Calculated properties

rev-vdW-DF2//r2SCAN+rVV10 predicts that BCl3 adsorbed on bare β-Si3N4(10-10) (coverage 0.76 per nm², reacted: split into BCl2 (on N) and Cl (on Si), 1 B-Cl bond opened) (remark: not checked against measurements; other products may be lower) has an E$_{ads}$ for reactive adsorption from the gas phase (negative if exothermic) of -4.22 eV.
r2SCAN+rVV10 gives HBr adsorbed on bare monoclinic ZrO2(001) (coverage 0.93 per nm², reacted: split into Br (on Zr) and H (on O), 1 Br-H bond opened) (remark: not checked against measurements; the surface is metastable, as it has a lower form) an E$_{ads}$ for reactive adsorption from the gas phase (negative if exothermic) of -2.96 eV.
RPBE-D3//r2SCAN+rVV10 predicts that OH adsorbed on GaN(0001), with three Cl for every four top Ga atoms (coverage 0.95 per nm², reacted: its O on 2 Ga, Cl came loose from the slab, and in the surface 3 Ga-Cl bonds opened) (remark: not checked against measurements; the slab has an unscreened polarization field; other products may be lower) has an E$_{ads}$ for reactive adsorption from the gas phase (negative if exothermic) of -1.68 eV.
RPBE-D3//r2SCAN+rVV10 gives XeF$_2$ on Si(111) whose top Si atoms each carry one CH$_3$ (coverage 0.87 per nm², reacted: split into Xe (unbound), CH3F (with CH3 from the surface, unbound) and F (on Si), 2 Xe-F bonds opened) (remark: not checked against measurements; other products may be lower) an E$_{ads}$ for reactive adsorption from the gas phase (negative if exothermic) of -4.46 eV.
ωB97M-V//r2SCAN+rVV10 predicts that ClF3 adsorbed on hydroxylated wurtzite ZnO(0001), with 5.6 bridging OH per nm² (coverage 0.92 per nm², reacted: split into F2Cl (on O and Zn) and F (on Zn), 1 Cl-F bond opened) (remark: not checked against measurements; the slab has an unscreened polarization field; other products may be lower) has an E$_{ads}$ for reactive adsorption from the gas phase (negative if exothermic) of -3.83 eV.
vdW-DF2 gives SiH(NMe2)3 adsorbed on bare Pd(111) (coverage 0.95 per nm², reacted: split into SiC6H18N3 (on Pd) and H (on Pd), 1 Si-H bond opened) (remark: the same calculation in r2SCAN+rVV10 missed its lab check; other products may be lower) an E$_{ads}$ for reactive adsorption from the gas phase (negative if exothermic) of -1.37 eV.
RPBE-D3//r2SCAN+rVV10 gives atomic N adsorbed on hydroxylated α-Al2O3(0001), with 5.1 terminal OH and 5.1 bridging OH per nm² (coverage 0.73 per nm², reacted: NH (with H from the surface, on Al and O)) (remark: not checked against measurements; other products may be lower) an E$_{ads}$ for reactive adsorption from the gas phase (negative if exothermic) of -1.80 eV.
r2SCAN+rVV10 gives hexafluorobutadiene adsorbed on aminated monoclinic HfO2(001), with 3.8 bridging NH2 and 3.8 bridging OH per nm² (coverage 0.95 per nm², reacted: split into C4F5 (on O) and F (on Hf), 1 C-F bond opened) (remark: not checked against measurements; the surface is metastable, as it has a lower form; other products may be lower) an E$_{ads}$ for reactive adsorption from the gas phase (negative if exothermic) of -2.18 eV.